Q: What does DFT-HSE06 give for Zr_Mo–H_ad defect pair in a free-standing trigonal-prismatic (2H) MoTe2 monolayer (remark: the same atoms are lower as another defect; such sites, shapes and spins missed their lab check)?
A: The d_min(Zr–H) in charge state +1 is 1.99 Å, the net atomic charge of Zr from Bader analysis, charge state +1 is 1.60 e, the d_min(H–Te) in charge state +1 is 1.87 Å, the net atomic charge of H from Bader analysis, charge state +1 is -0.26 e, the total spin magnetization for charge state 0 is 1 μB and the d_min(Zr–H) in charge state 0 is 1.99 Å.